DFT results

At the hybrid DFT (HSE06) level, a silicon vacancy near the interface of SiO2 with the (001) surface of relaxed Si0.5Ge0.5 (at a depth of 4.9 Å in the Si0.5Ge0.5 from interface 2, with 2 Ge + 2 Si as nearest neighbors) (remark: one site in one model; shallow levels aren't counted; the defect moves or rebonds away from this site; its rebonding leaves an atom further out short of a bond) shows a q(E_F = E_VBM), Si0.5Ge0.5 of 0.00 e and a q (E_F at Si0.5Ge0.5 CBM) of -2 e.